Calculated properties

[rVV10] gamma-InSe (R3m), Re substituting for In (site 2 of 2), 1 in 14: energy of substitution = 3.7 eV
[hybrid DFT (HSE06)] Mo2GaC MAX phase, selenium on the carbon site, 1 in every 8 substituted: energy of substitution = 2.6 eV
[DFT (r2SCAN)] tetragonal LaVO4, sodium on the vanadium site, 1 in every 6 substituted (remark: doubtful: two programs disagree under PBEsol): energy of substitution = 9.9 eV
[PET-OMAD-S (machine-learned potential)] As1 Cu3 Te4 (#121), germanium on the arsenic site, 1 in every 4 substituted: energy of substitution = -0.6 eV